First-principles data

[HISS] CoNiSn4 [R-3m], (11-20) surface, 8.7 Å film: work function = 4.82 eV
[LDA] CaMg4Ag2 [P42/mnm], (001) surface, 6.8 Å film: work function = 3.21 eV